Simulation summary

[transition-state theory on optB88-vdW//r²SCAN+rVV10] a-SiO₂ (4.1 OH/nm²), WF6 adsorbed on a full inhibitor layer of acetic acid (bound by AcOH + OH* → C2H3O2* + H2O; 3.4 per nm²), 1.45 nm² cell (remark: not checked against measurements; one patch of a glass that a learned potential made; the slab has a lower form; with estimated vibrations): common logarithm of k_des in s⁻¹ for the molecularly adsorbed species leaving intact at 250 °C = 11.9, common logarithm of k_des in s⁻¹ for the molecularly adsorbed species leaving intact at 400 °C = 12.8
[transition-state theory on ωB97M-V//r²SCAN+rVV10] a-Al₂O₃ (7.2 OH/nm²), H2 adsorbed on a full inhibitor layer of CF3COOH (bound by CF3COOH + OH* → C2O2F3* + H2O; 3.6 per nm²), 1.11 nm² cell (remark: r2SCAN+rVV10 missed its lab check on layers' densities and losses; one patch of a glass that a learned potential made; the slab has a lower form): common logarithm of k_des in s⁻¹ for the molecularly adsorbed species leaving intact at 150 °C = 12.8, common logarithm of k_des in s⁻¹ for the molecularly adsorbed species leaving intact at 250 °C = 13.0, common logarithm of k_des in s⁻¹ for the molecularly adsorbed species leaving intact at 350 °C = 13.1, common logarithm of k_des in s⁻¹ for the molecularly adsorbed species leaving intact at 450 °C = 13.1
[transition-state theory on r²SCAN+rVV10] Ru (0001), bare, tetrakis(dimethylamido)hafnium adsorbed on a full inhibitor layer of butanethiol (bound by BuSH → C4H9S* + ½ H2; 5.7 per nm²), less one molecule per cell,, 1.57 nm² cell (remark: not checked against measurements; with estimated vibrations): common logarithm of k_des in s⁻¹ for the molecularly adsorbed species leaving intact at 150 °C = 12.5
[transition-state theory on rev-vdW-DF2//r²SCAN+rVV10] a-HfO₂ (6.7 OH/nm²), tricarbonyl(trimethylenemethane)ruthenium adsorbed on a full inhibitor layer of butylphosphonic acid (bound by BuPO3H2 + OH* → PC4H10O3* + H2O; 3.3 per nm²), 1.19 nm² cell (remark: not checked against measurements; one patch of a glass that a learned potential made; with estimated vibrations): common logarithm of k_des in s⁻¹ for the molecularly adsorbed species leaving intact at 150 °C = 12.6
[transition-state theory on rev-vdW-DF2//r²SCAN+rVV10] amorphous Si₃N₄, surface groups: 4.3 NH₂/nm² + 4.3 NH/nm², tetrakis(dimethylamido)titanium adsorbed on a full inhibitor layer of acetic acid (bound by AcOH + NH2* → C2H3O2* + NH3; 4.3 per nm²), less one molecule per cell,, 1.16 nm² cell (remark: not checked against measurements; one patch of a glass that a learned potential made; the slab has a lower form; with estimated vibrations): common logarithm of k_des in s⁻¹ for the molecularly adsorbed species leaving intact at 150 °C = 11.8
[transition-state theory on rev-vdW-DF2//r²SCAN+rVV10] W (110), bare, HfCl4 adsorbed on a full inhibitor layer of pentanenitrile (bound by BuCN → C5H8N* + ½ H2; 2.7 per nm²), 1.48 nm² cell (remark: not checked against measurements; it binds more strongly between the inhibitors; rates may be too high at low temperature; with estimated vibrations): common logarithm of k_des in s⁻¹ for the molecularly adsorbed species leaving intact at 150 °C = 12.5